First-principles data

crystal, system, method, remark, result
WCl6 on α-cristobalite SiO2(101) with 2.4 trimethylsiloxy and 2.4 OH groups per nm², "coverage 0.61 per nm², intact", rev-vdW-DF2//r2SCAN+rVV10, not checked against measurements; one of several forms of this termination, "adsorption energy, negative when adsorption is favourable -0.45 eV"
"adsorption system of HBr on hydroxylated HfO2(001) (monoclinic phase), 7.6 bridging OH nm^-2", "coverage 0.95 per nm², intact", RPBE-D3//r2SCAN+rVV10, "not checked against measurements; at best metastable, as a reacted form is lower in r2SCAN+rVV10", "adsorption energy, negative when adsorption is favourable -0.39 eV"
"AlMe2Cl adsorbed on Si(111), with one F on each top Si atom", "coverage 0.87 per nm², intact", rev-vdW-DF2//r2SCAN+rVV10, "not checked against measurements; an idealized termination; counts from the monomer, though the vapour can be largely dimers; at best metastable, as a reacted form is lower in r2SCAN+rVV10", "adsorption energy, negative when adsorption is favourable -0.39 eV"
"(2,4-dimethylpentadienyl)(ethylcyclopentadienyl)ruthenium adsorbed on β-Si3N4(0001) with 6.0 F and 6.0 NH per nm²", "coverage 0.67 per nm², intact", HSE06-D3//r2SCAN+rVV10, not checked against measurements, "adsorption energy, negative when adsorption is favourable -0.72 eV"
3-hexyne adsorbed on bare Mo(110), "coverage 0.89 per nm², intact", rev-vdW-DF2, the same calculation in r2SCAN+rVV10 missed its lab check, "adsorption energy, negative when adsorption is favourable -4.14 eV"
adsorbed N2H4 on a bare α-Al2O3 (0001) surface, "coverage 0.73 per nm², intact", r2SCAN+rVV10, -, "adsorption energy, negative when adsorption is favourable -2.04 eV"
"adsorption system of H2S on hydroxylated ZrO2(-111) (monoclinic phase), 4.5 bridging OH nm^-2", "coverage 0.75 per nm², intact", HSE06-D3//r2SCAN+rVV10, "not checked against measurements; at best metastable, as a reacted form is lower in r2SCAN+rVV10", "adsorption energy, negative when adsorption is favourable -0.79 eV"
HCl adsorbed on Ru(0001) precovered with 6.9 Cl per nm², 1.02 nm² cell, rev-vdW-DF2, this method missed its lab check on clean surfaces; an adsorbed state may be short-lived, "surface binding energy of the adsorbate, E_b (negative if bound) -0.18 eV"
SiClF3 on the Si-terminated (021) facet of TiSi2 in the C49 structure (axis convention a < c < b), -, r2SCAN+rVV10//rev-vdW-DF2, the same calculation in rev-vdW-DF2 missed its lab check, "surface binding energy of the adsorbate, E_b (negative if bound) -0.27 eV; ΔE_form (ref. HF(g), SiH4(g), HCl(g), H2(g)) -5.24 eV"
"CH4 adsorbed on Ir(111), with a quarter layer of O in fcc hollows (2×2)", "coverage 0.98 per nm², intact", r2SCAN+rVV10, not checked against measurements, "adsorption energy, negative when adsorption is favourable -0.28 eV"
"iPrOH adsorbed on AlN(0001), with NH2 on three in four of the top Al atoms and NH3 on the rest", "coverage 1.00 per nm², intact", r2SCAN+rVV10, not checked against measurements; the slab has an unscreened polarization field, "adsorption energy, negative when adsorption is favourable -0.52 eV"
SF4 on unpassivated RuAl(110), "coverage 1.00 per nm², intact", r2SCAN+rVV10, "this method missed its lab check; at best metastable, as a reacted form is lower in r2SCAN+rVV10", "adsorption energy, negative when adsorption is favourable -0.35 eV"